Simulation summary

We ran r²SCAN on YCoIn5 in P4/mmm, #123 (+2.4% uniaxial strain along [001]) and found that its reflectivity R(λ = 589 nm) is 65.10 %, its real refractive index (589 nm) is 3.908, its extinction coefficient κ (λ = 589 nm) is 4.550, its real refractive index (193 nm) is 0.797 and its extinction coefficient κ (λ = 193 nm) is 2.264.
When Ga4Al2PSb5 in P3m1 is calculated with HSEsol, the theoretical E_gap is 0.4 eV.